Simulation summary

At the ωB97M-V//ωB97X-D3(BJ) level, gaseous MoH2(EtCp)(HCOO) shows a singlet–triplet splitting E(T) − E(S) of 1.2 kJ/mol.

At the HSE level, an O atom (bonded to 2 Si at 1.60 to 1.76 Å with an angle of 116°; 2.9 Å from the defect's centre; 0.4 Å into the amorphous SiO2 from the interface at the C face (000-1) of 4H-SiC) at a Si vacancy (charge -1; spin moment 1 μB; 1.4 Å into the 4H-SiC from the interface at the C face (000-1) of 4H-SiC) in a stack of SiO2 on the basal planes of 4H-SiC (remark: one small model of the interface; atoms move off their sites) shows an oxygen partial atomic charge (IAO scheme, ground state) of -0.95 e.

At the GGA-PBEsol level, the P atom occupying an interfacial Si site in the NiSi2(111)/3C-SiC(111) coincidence structure (both slabs Si-terminated) (A = 1.13 nm² per solute, coincidence lattice of 9:13 surface meshes, azimuthal rotation 13.9°, SiC strained by 2.9% and 2.9%) (remark: not checked against measurements; an idealized interface, with no sites tried inside the SiC) shows an energy change on moving the solute from a substitutional site in bulk NiSi2 to the most stable segregation site of -0.65 eV.

According to RPBE on r2SCAN geometries, Sc on Ru's site in RuSi [Pm-3m] (remark: not checked against measurements; may not be converged with the cell's size) has a solution energy of Sc relative to bulk Sc and bulk Ru of 1.82 eV.

According to DD-r2SCAN, Al-site Pt (Pt_{Al}) in w-aluminum nitride (total magnetic moment 2 μB for q = +1 and 3 μB for q = 0) (remark: such barriers missed their lab check, and real ones can be far lower) has a Marcus activation energy for hole capture by the defect in charge state 0 of 0.41 eV.

At the r2SCAN+rVV10 level, AlEt3 adsorbed on bare MgO(100) (molecular adsorption, coverage 0.71 nm⁻²) shows a total Bader charge summed over the adsorbate atoms, net of nuclear charge of -0.08 e and an E_vac(after adsorption) − E_vac(before adsorption) of 0.56 eV.

At the r²SCAN level, Si-doped Zn2SnO4 (P4122) with 3.12% of the Zn sites substituted (7.7×10²⁰ cm⁻³) (periodic neutral doping, 4 O neighbour shell, cell fixed at the r2SCAN lattice of the undoped host, site symmetry 2) (remark: not checked against measurements; another form is close in energy, and other methods may prefer it) shows a Δ(E_F − E_CBM) on switching on spin-orbit coupling for the pristine host in the rigid-band approximation (RBA) at the same n-type carrier density of 0.000 eV.

According to DD-PBE0 on HSE06 geometries, a S–Ga defect pair (S_{Si}–Ga_{Si}) in silicon-I (charge 0, spin 1/2, about C3v symmetry, nucleus: Si with 4 Si at 2.35 to 2.36 Å, 3.86 Å from the atom with the most spin, mean of 3 alike) (remark: probably depends on the cell's size; the isotropic part lacks core polarization) has a ²⁹Si isotropic hf coupling (A_xx + A_yy + A_zz)/3 of -9.78 MHz and a ²⁹Si anisotropic HFCC A_aniso (A∥ = A_iso + 2A_aniso) of -0.60 MHz.